r²SCAN run on Hf2Mn3Si in C2/m finished: net moment = 0.3 μB per atom
r²SCAN run on Ag5AsO6 in C2/m finished: net moment = 0.0 μB per atom
r²SCAN run on Ti4CoNi in P4/mmm finished: net moment = 0.1 μB per atom
r²SCAN+rVV10 run on C5H4CuO4 in P41212 finished: net moment = 0.0 μB per atom
r²SCAN run on RbNiNp2S4 in Cmcm finished: net moment = 0.9 μB per atom
r²SCAN+rVV10 run on K2Cr2TiTe6 in C2/m finished: net moment = 0.5 μB per atom
r²SCAN run on ZrNi15In4 in P4/mmm finished: net moment = 0.2 μB per atom
r²SCAN run on YMnRh2 in Fm-3m finished: net moment = 1.2 μB per atom
r²SCAN run on CuCoS4 in P2/m finished: net moment = 0.2 μB per atom
r²SCAN run on LaCuO3 in Pnma finished: net moment = 0.0 μB per atom
r²SCAN run on Ni2GaSe2S in Cc finished: net moment = 0.0 μB per atom
r²SCAN+rVV10 run on Cs5HgBi2 in C2/c finished: net moment = 0.0 μB per atom